Computed values

crystal  symmetry  case  method  remark  substitution energy [eV]
Hg4Zn2Se3Te3  P3m1  Ga substituting for Zn (next to 4 Se), 1 in 6  PBEsol  -  0.65
CsGaSe2  C2/c  As on the Se site (AsSe), 1 in 16  PBEsol  -  2.10
Li2TeI6  -  Sb on the Te site (SbTe) in a sheet, 1 in 7  PBEsol  -  -0.15
Sb4O5Cl2  P2_1/c  Br on the Cl site (BrCl), 1 in 8  PBEsol  -  0.24
scheelite-type calcium molybdate  I4_1/a  Ga on the Mo site (GaMo), 1 in 4  r²SCAN  -  8.20
Ag6GaAl  P4/mmm  Cd substituting for Ag (next to 8 Ag and 4 Ga), 1 in 24  PBEsol  -  0.06
Sb2Se2Te  R-3m  S on the Se site (SSe), 1 in 14  PBEsol+D3(BJ)  doubtful: it includes the strain energy of another functional's geometry  -0.12
Ta2FeB2  P4/mbm  P substituting for B, 1 in 12  HSE06  -  0.45
TiMo2Mn  F-43m  V substituting for Mn, 1 in 8  r²SCAN  -  -0.37
YPt3As  I4mm  Ag substituting for Pt (8-fold site), 1 in 15  PBEsol  -  1.08
YSc2N3  Cmcm  Si on the N site (SiN) (next to 2 Sc and 3 Y), 1 in 18  MACE-MPA-0 (machine-learned potential)  -  5.54
Mg2CoSn  P6_3/mmc  In on the Sn site (InSn), 1 in 8  MACE-MPA-0 (machine-learned potential)  -  0.38
monoclinic strontium orthosilicate  -  Ag on the Sr site (AgSr) (8-fold site), 1 in 8  BLYP  doubtful: it includes the strain energy of another functional's geometry  7.28
B20 CoSi  P213  Fe substituting for Si, 1 in 16  r2SCAN+rVV10  -  1.56
HfZrCN  P3m1  W on the Hf site (WHf) (next to 6 C), 1 in 8  r²SCAN  -  1.70
Ba2CuO3  Immm  Zr on the Ba site (ZrBa), 1 in 10  PET-OMat-S (machine-learned potential)  -  -2.04
V5S4  I4/m  C on the S site (C_S), 1 in 12  r²SCAN  -  2.21
Y2Sc2GaN5  R3m  Pb on the Sc site (PbSc) (site 2 of 2), 1 in 6  r²SCAN  -  7.13
Ti4SnC2P  P-6m2  Ta substituting for Ti (site 2 of 2), 1 in 16  PET-OMAD-S (machine-learned potential)  -  0.44
Sr3Pt  P312  K on the Sr site (KSr), 1 in 18  OFR2  doubtful: it includes the strain energy of another functional's geometry  0.93
Nb9Mo7  Pm-3m  Sn on the Nb site (SnNb) (next to 7 Mo and 1 Nb), 1 in 18  r²SCAN  -  0.81
D019 WCo3  P63/mmc  Sb substituting for Co, 1 in 18  r²SCAN  -  1.68
Al7P4As3  R3  S on the P site (SP) (site 2 of 2), 1 in 12  PBEsol  -  0.10
Nb4O5  P4_2/nmc  F on the O site (FO) (site 1 of 2), 1 in 20  r²SCAN  -  -0.19
Sn4BiTe5  I4/m  I substituting for Te (next to 1 Bi and 5 Sn), 1 in 15  LDA  -  -0.06
CrGaSe3  Cc  Ti on the Cr site (TiCr), 1 in 6  PET-OMat-S (machine-learned potential)  doubtful: it includes the strain energy of another functional's geometry  -1.27
Ca3AsClBr2  P4/mmm  Sb on the As site (SbAs), 1 in 4  rev-vdW-DF2  doubtful: it includes the strain energy of another functional's geometry  0.79
TaNbW2C3  R3m  Si substituting for C (site 3 of 3), 1 in 12  rev-vdW-DF2  doubtful: it includes the strain energy of another functional's geometry  3.31
δ′-NbN  P63/mmc  Ba substituting for Nb, 1 in 24  MACE-MPA-0 (machine-learned potential)  -  4.93
Y2Pt3CuGe4  C222  Ni on the Pt site (NiPt) (4-fold site), 1 in 9  r²SCAN  -  0.70
Rh7Sn  Fm-3m  Sb on the Sn site (SbSn), 1 in 4  BEEF-vdW  doubtful: it includes the strain energy of another functional's geometry  0.05
B2 PdCu  -  Ge on the Cu site (GeCu), 1 in 16  r²SCAN  -  -1.88